DFT results

Sn on Zn's site near the interface of amorphous Al2O3 on ZnO(11-20) (2.3 Å into the ZnO from interface 1) was studied in HISS (remark: one site in one model; shallow levels aren't counted), where its lowest-energy charge state with the Fermi level at the ZnO valence band edge equals 2 e and its equilibrium charge state with EF at the conduction band edge of ZnO equals 0.00 e.